crystal  space group  case  functional  remark  ⁹¹Zr quadrupole coupling constant CQ [MHz]  asymmetry parameter η  Voronoi atomic spin population ρ [electrons]  Ns↑ − Ns↓ in the atom's PAW sphere [electrons]  PAW-sphere p spin population of the atom [electrons]  d-orbital spin population in the atom's PAW sphere [electrons]
monoclinic ZrO2  P21/c  interstitial H next to interstitial O, charge 0, spin 1/2, about C1 symmetry, nucleus: Zr with 7 O at 2.04 to 2.30 Å, 2.22 Å from the atom with the most spin  HSE06 hybrid DFT  this charge is never the stable one  -35.0  0.18  -0.011  -0.002  -0.001  -0.008